| crystal | space group | case | experimental value | theory | result |
|---|---|---|---|---|---|
| Al6Te2Se3S | P3m1, No. 156 | - | - | B1WC | theoretical E_g^dir 2.199 eV |
| CsCoC4O4 | I-4, No. 82 | - | - | GLLB-SC | theoretical E_g^dir 5.912 eV |
| Rb2AgAsF6 | Fm-3m, No. 225 | fixed Rb2AgRuF6 cell | - | HSE06 | theoretical E_g^dir 4.691 eV |
| In8As7Sb | R3, No. 146 | uniaxial [11-20] strain of +3% | - | HSE06 | theoretical E_g^dir 0.306 eV |
| W3S2Se4 | P3m1 | +1% uniaxial strain along [11-20] | - | sX-LDA | theoretical E_g^dir 1.009 eV |
| Cs2BaCd2Te4 | C2/m, No. 12 | - | - | rSCAN | theoretical E_g^dir 1.839 eV |
| Ga8P7As | Fmm2, No. 42 | - | - | PBEsol | theoretical E_g^dir 1.452 eV |
| cadmium(II) sulfide (CdS) | R-3m, No. 166 | - | CdS (hexagonal, P63mc): band gap 2.42 eV, shear modulus 15 GPa (polycrystal, 293 K), Young's modulus 42 GPa (293 K, polycrystal average from single-crystal data) | HSE06+D3 | theoretical E_g^dir 2.039 eV; isotropic shear modulus μ (Hill approximation) 8.85 GPa; modulus of elasticity (Hill average) 24.16 GPa; C11 97.03 GPa; C12 55.94 GPa; C13 6.27 GPa |
| LaGe2BiO6 | R-3m, No. 166 | - | - | r²SCAN | theoretical E_g^dir 1.349 eV |
| Ge2SnSiO8 | Pmmm, No. 47 | uniaxial [001] strain of +2%, laterally clamped | - | HSE06 | theoretical E_g^dir 3.330 eV |
| CaGeTe2 | Fd-3m | - | - | r²SCAN | theoretical E_g^dir 2.052 eV |
| tetragonal tungstic oxide | P4/ncc, No. 130 | - | WO3 (P21/c): smallest direct gap 3.5 eV (direct optical gap, photoelectrochemical) | r²SCAN-L | theoretical E_g^dir 1.265 eV |